| Compound | Case | Functional | Remark | log10(k<sub>∞</sub>/cm³ molecule⁻¹ s⁻¹) at 100 °C | log10(k<sub>∞</sub>/cm³ molecule⁻¹ s⁻¹) at 200 °C | log10(k<sub>∞</sub>/cm³ molecule⁻¹ s⁻¹) at 300 °C | log10(k<sub>∞</sub>/cm³ molecule⁻¹ s⁻¹) at 400 °C |
|---|---|---|---|---|---|---|---|
| the gas-phase protolysis Ti(N(CH3)2)2Cl2 + N2H4 → Ti(N(CH3)2)(NH2NH)Cl2 + HN(CH3)2 | - | transition-state theory with Eckart tunneling on PBE0-D3(BJ)//ωB97X-D3(BJ) | the same calculation in ωB97M-V missed its lab check on rates | -18.5 | -18.0 | -17.6 | -17.3 |
| gas-phase silylation Ir(acac)(CO)2 + Si2Cl6 → Ir(SiCl3)(CO)2 + SiCl3OC(CH3)(CHC(CH3)(O)) | acac: acetylacetonate | transition-state theory with Eckart tunneling on PBE0-D3(BJ)//ωB97X-D3(BJ) | not checked against measurements; part of the path wasn't followed, so the barrier may be higher; the pair may be trapped as a complex | -35.0 | -30.9 | -28.3 | -26.4 |
| vapor-phase conversion of MoI<sub>4</sub> and SiCl<sub>4</sub> into MoClI<sub>3</sub> and SiCl<sub>3</sub>I by exchange of ligands | - | transition-state theory with Eckart tunneling on ωB97M-V//ωB97X-D3(BJ) | not checked against measurements | -30.4 | -27.1 | -24.9 | -23.3 |
| the gas-phase ligand exchange BHBr2 + SiH4 → BH2Br + SiH3Br | - | transition-state theory with Eckart tunneling on PW6B95-D3(BJ)//ωB97X-D3(BJ) | not checked against measurements | -22.1 | -20.2 | -19.0 | -18.1 |
| gas-phase protolysis Rh(EtCp)(chd) + PH3 → Rh(PH2)(chd) + EtCpH | EtCpH: 1-ethylcyclopentadiene, chd: 1,3-cyclohexadiene | transition-state theory with Eckart tunneling on ωB97M-V//ωB97X-D3(BJ) | this method missed its lab check on rates | -32.5 | -28.5 | -25.9 | -24.1 |
| gas-phase addition Mo((CH3)3CN)2Cl2 + N2H4 → Mo((CH3)3CNH)((CH3)3CN)(NH2NH)Cl2 | - | transition-state theory with Eckart tunneling on PBE0-D3(BJ)//ωB97X-D3(BJ) (ωB97X-V for some structures) | not checked against measurements; may be far slower at low pressure | -22.4 | -21.1 | -20.2 | -19.4 |
| protonolysis reaction Ga(CH<sub>3</sub>)(NH<sub>2</sub>)<sub>2</sub>(g) + NH<sub>3</sub>(g) → Ga(NH<sub>2</sub>)<sub>3</sub>(g) + CH<sub>4</sub>(g) | - | transition-state theory with Eckart tunneling on CCSD(T)//ωB97X-D3(BJ) | the same calculation in ωB97M-V missed its lab check on rates; its basis overbinds saddles with such heavy atoms, so the barrier is probably too low | -28.7 | -25.7 | -23.5 | -22.0 |
| SiH<sub>2</sub>I + GeH<sub>3</sub>I abstraction channel of the gas-phase SiH<sub>2</sub>I<sub>2</sub> + GeH<sub>3</sub> reaction | - | transition-state theory with Eckart tunneling on ωB97M-V//ωB97X-D3(BJ) | - | -17.5 | -16.5 | -15.9 | -15.4 |